First-principles data

AlVTi$_2$ (Fm-3m) by r2SCAN meta-GGA → lightness (L*) 76, a* value -1, CIELAB b* (+ yellow, − blue) -4, CIELAB chroma C* 4
SrIrSn3 (I4mm) by r2SCAN meta-GGA → elastic constant C$_{11}$ 123 GPa, elastic constant C$_{12}$ 40.2 GPa, elastic constant C$_{13}$ 59.1 GPa, elastic constant C$_{33}$ 120 GPa, elastic constant C$_{44}$ 22.8 GPa, elastic constant C$_{66}$ 30.5 GPa